DFT results

According to TASK, an O-vacancy defect with 2 added H near the interface of amorphous SiO2 on amorphous InGaZnO4, model 2 (depth in a-SiO2 = 5.7 Å, relative to interface 2) (remark: one site in one model; a metastable level in HSE06; the passivant doesn't stay bonded at the defect; includes a wider rearrangement of the stack; an unsure charge correction; the same calculation in HSE06 missed its lab check) has a transition level above valence band of amorphous InGaZnO4 (+4/+2) of 2.10 eV.